Simulation summary

We ran HSE06 on the Y4SiAs2Se (100) surface in I-4m2 (8.6 Å thick) (remark: doubtful: it includes the strain energy of another functional's geometry) and found that its surface formation energy is 0.71 J/m2.
We ran PBEsol+DMFT on PbRuYSi in P2_1/m and found that its largest screened d-shell local moment in the paramagnetic phase is 0.040 μ_B, its max. d-shell μ_inst is 1.439 μ_B and its quasiparticle mass enhancement is 1.049.
When aluminum at the zinc position (site 1 of 2) in Zn3Hg3Cd2S8 in P-4 (1 of 6 replaced) is calculated with HSE06 (remark: doubtful: it includes the strain energy of another functional's geometry), the ΔE_sub is 0.10 eV.
When Au7Pd2Ca3 in C2/m is calculated with PET-MAD-S 1.6 (machine-learned potential), the Voigt–Reuss–Hill shear modulus is 30.06 GPa, the Young's modulus E in the Hill approximation is 82.10 GPa, the Voigt-Reuss-Hill Poisson ratio ν_VRH is 0.365, the polycrystalline longitudinal sound velocity is 3.489 km s⁻¹, the shear sound speed (polycrystalline) is 1.606 km s⁻¹ and the Debye temperature (elastic) is 197.4 K.
We ran HSE06 on the TiSrO3 (10-11) surface in R-3 (17.8 Å thick) and found that its surface formation energy is 0.66 J/m2.
When the Pt2Ru (001) surface in I4/mmm (5.8 Å thick) is calculated with rev-vdW-DF2, the work function φ is 5.70 eV.
We ran r²SCAN on GaAl5P3As3 in Pm and found that its lattice constant a is 6.822 angstrom, its lattice constant b is 3.939 angstrom and its c-axis length is 9.648 angstrom.
We ran SevenNet-l3i5 (machine-learned potential) on a neutral P interstitial in In2AlP3 in C222 (24-atom cell, from the pure elements) and found that its formation energy E_f is 2.39 eV.
We ran r²SCAN+SOC on the (110) surface of Ag3In2Sn2 in C2/m (9.0 Å film) and found that its density of states N(E) averaged over approximately EF ± 0.2 eV is 0.348 states/eV per atom.
We ran GGA-PBEsol on Ga2ZnSe4 in Fd-3m and found that its volume per atom is 21.6 A^3/atom.
When the Al2In3P5 (010) surface in Cm (8.1 Å thick) is calculated with HSEsol, the electron affinity (EA) is 3.89 eV.
We ran r²SCAN+SOC on the (110) surface of MoPt2Ag in P4/mmm (5.9 Å film) and found that its work function φ is 4.80 eV.